First-principles data

[r2SCAN] a-InGaZnO4 at a low density of 5.24 g/cm³, H atom (neighbours Zn at 1.65 Å (which has 3 O), In at 2.08 Å (4 O); nearest O at 2.65 and 2.88 Å) at an O vacancy holding one H (charge -1; as H on metal; the missing O was bonded to 2 In and 1 Zn; nearest metals In at 1.5 Å, In at 1.8 Å, Zn at 2.1 Å, Ga at 3.3 Å and Zn at 3.5 Å) (remark: such values missed their lab check, which had only other elements; a learned potential made the glass; it may ionize in a larger cell; metals trap two of the electrons, and in HSE06 such forms are almost never as stable as charge +1): nuclear quadrupole coupling constant C_Q of ²H = 0.049 MHz, quadrupolar asymmetry = 0.32
[harmonic transition-state theory on r2SCAN+rVV10//rev-vdW-DF2] reaction Si2H6* → 2 SiH3* on Co/Si-terminated CoSi(100) precovered with 0.6 iPr-dad per nm², 1.56 nm² cell, iPr-dad: 1,4-diisopropyl-1,4-diazabutadiene (remark: the same calculation in rev-vdW-DF2 missed its lab check on clean surfaces' barriers; it may split as it lands; the slab's lower magnetic state isn't used): log10 of the forward rate constant in s⁻¹ at 200 °C = 2.9, log10 of the forward rate constant in s⁻¹ at 300 °C = 4.6, log10 of the forward rate constant in s⁻¹ at 400 °C = 5.7